{"formula": "alpha-O5TiY2", "xc": "r2SCAN", "ε∞": 4.14}
{"formula": "CaO8V2Zr", "sg": "I-4m2, No. 119", "xc": "r2SCAN", "ε∞": 4.39, "lowest optical phonon frequency at Γ [1/cm]": 88, "highest zone-centre vibrational frequency including the LO shift [1/cm]": 979, "mean polar phonon frequency [1/cm]": 230}
{"formula": "RbNaTiO3", "sg": "C2/c", "xc": "HSE06", "ε∞": 3.03, "lowest optical phonon frequency at Γ [1/cm]": 40, "highest zone-centre vibrational frequency including the LO shift [1/cm]": 879}
{"formula": "ZnSb2O4", "sg": "P42/mbc", "xc": "HSE06", "ε∞": 4.17, "lowest optical phonon frequency at Γ [1/cm]": 50, "highest zone-centre vibrational frequency including the LO shift [1/cm]": 756}
{"formula": "strontium lutetium oxide", "sg": "Cmcm, No. 63", "xc": "PBE0", "ε∞": 3.69, "lowest optical phonon frequency at Γ [1/cm]": 44, "highest zone-centre vibrational frequency including the LO shift [1/cm]": 625}
{"formula": "indium titanate", "sg": "Pnma, No. 62", "xc": "HSE06", "ε∞": 4.57, "lowest optical phonon frequency at Γ [1/cm]": 72, "highest zone-centre vibrational frequency including the LO shift [1/cm]": 856}
{"formula": "InO8V3", "sg": "P1, No. 1", "xc": "HSE06, on the structure from r2SCAN+U", "ε∞": 4.96}
{"formula": "cadmium thiogallate (CdGa2S4)", "experimental value": "electronic permittivity = 6.2 (along c, 300 K)", "xc": "r2SCAN", "ε∞": 5.36, "lowest optical phonon frequency at Γ [1/cm]": 83, "highest zone-centre vibrational frequency including the LO shift [1/cm]": 390, "mean polar phonon frequency [1/cm]": 162}
{"formula": "In2P4SnZn", "sg": "I-42m, No. 121", "xc": "r2SCANh", "ε∞": 9.39, "lowest optical phonon frequency at Γ [1/cm]": 79, "highest zone-centre vibrational frequency including the LO shift [1/cm]": 360}
{"formula": "Ca3MoO6", "sg": "Cmc21, No. 36", "xc": "r2SCAN", "ε∞": 3.31, "lowest optical phonon frequency at Γ [1/cm]": 65, "highest zone-centre vibrational frequency including the LO shift [1/cm]": 909, "lowest IR-active phonon frequency [1/cm]": 77, "static birefringence Δn(0)": 0.469}
{"formula": "CaSn(BO3)2", "sg": "R-3", "xc": "r2SCANh", "ε∞": 3.00, "lowest optical phonon frequency at Γ [1/cm]": 174, "highest zone-centre vibrational frequency including the LO shift [1/cm]": 1418}
{"formula": "Na2Ca3I8", "sg": "C2/m", "xc": "HSE06", "ε∞": 3.10, "lowest optical phonon frequency at Γ [1/cm]": 30, "highest zone-centre vibrational frequency including the LO shift [1/cm]": 217}
{"formula": "barium antimonate", "sg": "P-31m, No. 162", "xc": "HSE06", "ε∞": 3.11, "lowest optical phonon frequency at Γ [1/cm]": 89, "highest zone-centre vibrational frequency including the LO shift [1/cm]": 694}
{"formula": "ZnAlAsS", "sg": "Pca21", "xc": "r2SCANh", "ε∞": 6.49, "lowest optical phonon frequency at Γ [1/cm]": 74, "highest zone-centre vibrational frequency including the LO shift [1/cm]": 428}
{"formula": "Ge7O16Ti", "sg": "Immm, No. 71", "xc": "HSE06", "ε∞": 4.10, "lowest optical phonon frequency at Γ [1/cm]": 114, "highest zone-centre vibrational frequency including the LO shift [1/cm]": 870}
{"formula": "scheelite hafnium germanate", "xc": "PBE0", "ε∞": 4.10, "lowest optical phonon frequency at Γ [1/cm]": 145, "highest zone-centre vibrational frequency including the LO shift [1/cm]": 842}
{"formula": "AgGaSiO4", "sg": "R3c", "xc": "r2SCAN", "ε∞": 2.40, "lowest optical phonon frequency at Γ [1/cm]": 29, "highest zone-centre vibrational frequency including the LO shift [1/cm]": 1090, "mean polar phonon frequency [1/cm]": 177}
{"formula": "BeCdP4Si2", "sg": "I-4, No. 82", "xc": "r2SCANh", "ε∞": 8.86, "lowest optical phonon frequency at Γ [1/cm]": 110, "highest zone-centre vibrational frequency including the LO shift [1/cm]": 552}
{"formula": "delta-gadolinium pyrosilicate", "sg": "Pnma, No. 62", "xc": "HSE06, on the structure from r2SCAN", "ε∞": 3.07}
{"formula": "Ga4GeSb2Te", "sg": "I-42m, No. 121", "xc": "r2SCAN", "ε∞": 14.84, "lowest optical phonon frequency at Γ [1/cm]": 60, "highest zone-centre vibrational frequency including the LO shift [1/cm]": 274, "reciprocal effective permittivity for polarons (1/ε∞ − 1/ε0)": 0.00804}
{"formula": "Hf7TiO16", "sg": "P-1", "xc": "r2SCANh", "ε∞": 4.56, "lowest optical phonon frequency at Γ [1/cm]": 84, "highest zone-centre vibrational frequency including the LO shift [1/cm]": 821}
{"formula": "CuPt-ordered Ga0.5Al0.5As", "xc": "r2SCANh", "ε∞": 9.24, "lowest optical phonon frequency at Γ [1/cm]": 72, "highest zone-centre vibrational frequency including the LO shift [1/cm]": 391}
{"formula": "AsBiCoO5", "sg": "P-1, No. 2", "xc": "HSE06, on the structure from r2SCAN+U", "ε∞": 4.06}
{"formula": "Li3Nb3O12Te", "sg": "P1, No. 1", "xc": "r2SCAN", "ε∞": 4.83, "lowest optical phonon frequency at Γ [1/cm]": 93, "highest zone-centre vibrational frequency including the LO shift [1/cm]": 914, "lowest IR-active phonon frequency [1/cm]": 102, "static birefringence Δn(0)": 1.06}